crystal  symmetry  theory  remark  heat of formation [eV/atom]
SrPdCoAl5  Imm2  r2SCAN  -  -0.50
Nb3Co4Al  P4/mmm, No. 123  r2SCAN  -  -0.17
V2Ru  I4/mmm  HSE06  -  -0.47
Li8SnPbO8  Amm2  LDA  doubtful: it includes the strain energy of another functional's geometry  -1.96
ordered Bi2S0.5Se1.5Te  R3m, No. 160  rev-vdW-DF2  -  -0.33
NbRuIr2  P4/mmm, No. 123  optB88-vdW  -  -0.52
MnZnF4  P-1, No. 2  PBEsol  not the ground state  -2.26
IrCo6Ni5  Cmmm, No. 65  r2SCAN+rVV10  doubtful: it includes the strain energy of another functional's geometry  -0.01
Pb2CdSn2S5  R-3m, No. 166  SCAN+rVV10  doubtful: it includes the strain energy of another functional's geometry  -0.55
SrGeF6  Fm-3m, No. 225  PBEsol+D3(BJ)-ATM  -  -3.08
NbSn2PtS8  P2/m, No. 10  MS1  doubtful: it includes the strain energy of another functional's geometry  -0.46
Pt2NiCu2Al5  Cm, No. 8  HSE06  doubtful: it includes the strain energy of another functional's geometry  -0.70
Co3CuO  Pm-3m  PBEsol  -  -0.07
YHfN2  R-3m  PBEsol  -  -2.00
InGa4NAs4  R3m, No. 160  PBEsol  -  -0.21
SiGe  I-4m2  revTPSS  doubtful: it includes the strain energy of another functional's geometry  0.19